DFT results

transition-state theory on optB88-vdW//r2SCAN+rVV10 predicts that the reaction O-H* + MoO2Cl2 → O-MoO2Cl* + HCl on a-TiO₂ slab with 4.1 surface OH per nm² (supercell area 1.46 nm², p_gas = 10 Pa) (remark: not checked against measurements; one patch of a glass that a learned potential made) has an Arrhenius desorption energy E_des of the gaseous product, T = 250 °C of 0.41 eV and a log10 of the first-order rate constant for desorption of the gaseous product in s⁻¹ at 250 °C of 11.3.

transition-state theory on HSE06-D3(BJ)//r2SCAN+rVV10 gives the reaction O-H* + SiMe3(NEt2) → O-SiMe3* + HNEt2 (SiMe3(NEt2) = (diethylamino)trimethylsilane) on a-SiO₂ slab with 4.1 surface OH per nm² (supercell area 1.45 nm², p_gas = 10 Pa) (remark: not checked against measurements; one patch of a glass that a learned potential made; the reference surface relaxed to a lower form; the slab has a lower form) an Arrhenius desorption energy E_des of the gaseous product, T = 250 °C of 0.52 eV and a log10 of the first-order rate constant for desorption of the gaseous product in s⁻¹ at 250 °C of 11.6.